r2SCAN run on Cu2CdO4 in I41/a, biaxially strained by -1.5% in the (001) plane finished: mean atomic volume = 10.5 Å³ per atom
r2SCAN+D3(BJ) run on Ag2SnCl6 in R-3, -1% biaxial strain in the (0001) plane finished: unit-cell parameter a = 6.578 Å, density = 4.267 g cm⁻³, average nearest-neighbor distance ⟨dNN⟩ = 2.489 Å, minimum distance from Cl to its nearest neighbors = 2.453 Å, maximum distance from Cl to its first-shell neighbors = 2.926 Å, out-of-plane strain normal to (0001) = 0.609 %
PBEsol run on B2CS in I-42d finished: electron effective mass = 0.36 mₑ
PBEsol run on MoCoGaC in P-6m2 (remark: without LO-TO splitting) finished: highest optical phonon frequency at Γ = 651 cm^-1
TASK run on Ge2Te3 in P-31m finished: calculated Eg = 0.00 eV
MACE-MPA-0 (machine-learned potential) run on Sr3PbSn2O9 in P-3m1 (remark: without LO-TO splitting) finished: highest optical phonon frequency at Γ = 743 cm^-1
r2SCAN run on CaSnC2O6 in R-3, biaxially strained by +1.5% in the (0001) plane finished: mean atomic volume = 13.3 Å³ per atom
LDA run on FeIr4In3 in P4/mmm, +2.4% biaxial strain in the (001) plane finished: net magnetization = 0.53 Bohr magnetons per atom
r2SCAN run on Fe5BGe2 in I4/mcm, biaxially strained by +1% in the (100) plane finished: net magnetization = 1.41 Bohr magnetons per atom
PBEsol run on MgGaF5 in P-1 finished: mean electronic dielectric constant ε∞ = 2.178, static refractive index n(0) averaged over directions = 1.476
HSE06 run on Au3InBi in P3m1 finished: calculated Eg = 0.00 eV
r2SCAN run on ordered GeS0.75Te0.25 in C2/c (remark: doubtful: it includes the strain energy of another functional's geometry) finished: formation enthalpy = -0.09 eV atom⁻¹